Computed values

Compound & Case & Functional & Remark & Mean length of the bonds involved in the stretch [Å] \\
\hline
α-cristobalite SiO2(101) with 4.9 single silanols per nm² & band of the O-H stretch of weakly hydrogen-bonded OH bonded to Hf and Si (one mode per cell) at the reacting site after the step Ga-O-H* + HfCl4 → Ga-O-HfCl3* + HCl (earlier: GaMe3 binds at O-H and loses Me as CH4, then H2O replaces the grafted group's Me with OH, releasing CH4 (twice)), 1.6 nm² cell & DFT (PBEsol) & another conformer than in r2SCAN+rVV10; the product may have lower forms & 0.992 \\
amorphous HfO$_{2}$ with a surface OH density of 6.7 nm⁻² & band of the Hf-Cl stretch of Cl bonded to Hf (mixed with the antisymmetric Hf-O stretch of OH bonded to two Hf; Hf-O stretch of OH bonded to two Hf; 2 modes per cell) at the reacting site before the step O-H* + O-HfCl3* → (O)2HfCl2* + HCl (earlier: HfCl4 binds at O-H and loses Cl as HCl), 1.2 nm² cell & DFT (PBEsol) & one small patch, and a learned potential made the glass & 2.345 \\
bare molybdenum (110) substrate & band of the symmetric C-H stretch of CH3 bonded to C (2 modes per cell) at the reacting site after the step AlMe2(OiPr) → AlMe(OiPr)* + Me*, 1.1 nm² cell & DFT (PBEsol) & the product may have lower forms & 1.106 \\
clean Si(001)-2×1 & band of the symmetric Ge-H stretch of GeH2 bonded to two Ge (one mode per cell) at the reacting site after the step Ge2H6(g) → Ge2H5* + H* (at neighbouring atoms of two dimers in one row (bare Si and bare Ge)), 2.4 nm² cell & DFT (PBEsol) & the product may have lower forms & 1.536 \\
(0001) surface of β-Si$_{3}$N$_{4}$ bearing 6.0 NH$_{2}$ and 6.0 NH per square nanometer & band of the symmetric N-H stretch of NH2 bonded to Hf (one mode per cell) at the reacting site before the step N-Hf(NH2)(NEtMe)2* + NH3 → N-Hf(NH2)2(NEtMe)* + HNEtMe (earlier: Hf(NEtMe)4 binds at N-H and loses NEtMe as HNEtMe, then NH3 replaces the grafted group's NEtMe with NH2, releasing HNEtMe), 1.5 nm² cell & DFT (PBEsol) & - & 1.023 \\
bare ruthenium (0001) substrate & band of the Si-F stretch of F bonded to Si (the higher in wavenumber of 2 such; one mode per cell) at the reacting site before the step F* + SiF3* → SiF4 (earlier: SiF4 dissociates at its bond to F), 1.0 nm² cell & rev-vdW-DF2 & - & 1.602 \\
bare wurtzite ZnO(10-10) & band of the symmetric Hf-O stretch of O bonded to Hf and three Zn (mixed with the Zn-O stretch of O bonded to Hf and three Zn; one mode per cell) at the reacting site after the step HfCl4 → HfCl3* + Cl*, 1.3 nm² cell & rev-vdW-DF2 & the product may have lower forms & 2.022 \\
hydroxyl-terminated bixbyite In$_{2}$O$_{3}$(111) with 3.4 bridging OH groups per square nanometer & band of the antisymmetric Hf-Cl stretch of Cl bonded to Hf (mixed with the antisymmetric In-O stretch of OH bonded to three In; the lower in wavenumber of 2 such; one mode per cell) at the reacting site after the step O-H* + HfCl4 → O-HfCl3* + HCl, 1.8 nm² cell & DFT (PBEsol) & the product may have lower forms & 2.429 \\